interstitial N2 in a-Ga2O3, Fermi level at the conduction band minimum, against N2 gas | HSE06 hybrid DFT (remark: a learned potential made the glass; not checked against measurements; without dispersion) | standard deviation σ of ΔEf(q = 0) over sites adjoining voids: 0.61 eV
cubic Mo (Im-3m, cubic), freestanding 0.63 nm (100) film, 4 atomic layers, with 10.1 Cl atoms/nm² adsorbed in an ordered layer on the top face, 300 K, current along [001] | r2SCAN meta-GGA (remark: not checked against measurements; the adsorbed atoms are so close that they probably repel and overlap) | conductance per unit width in the ballistic limit (Fermi energy shifted by -0.2 eV): 7.58 G₀/nm | conductance per unit width in the ballistic limit (Fermi energy shifted by -0.1 eV): 5.86 G₀/nm | conductance per unit width in the ballistic limit (Fermi energy shifted by +0.1 eV): 5.96 G₀/nm | conductance per unit width in the ballistic limit (Fermi energy shifted by +0.2 eV): 6.98 G₀/nm
cubic RhAl (Pm-3m, cubic), Rh-site vacancy (V_Rh) | r²SCAN + defect scattering theory (remark: not checked against measurements; may not be converged with the cell's size) | residual resistivity per atomic percent in the dilute limit: 5.18 μΩ cm per at.%
near-interface V_N, Si3N4 on the polar faces of GaN, 6.0 Å into the GaN from interface 2, the N face, (000-1), of GaN against Si3N4, at a site bonded to 4 Ga | HSE06 hybrid DFT (remark: one site in one model; a metastable level; this method missed its lab check) | vertical transition level relative to the valence band maximum of GaN, q = +2 → +1: 1.26 eV | energy gained by relaxing the defect in charge state +1 from the geometry of charge state +2: 0.91 eV | configuration-coordinate difference ΔQ between the +2 and +1 charge states: 3.6 amu^½ Å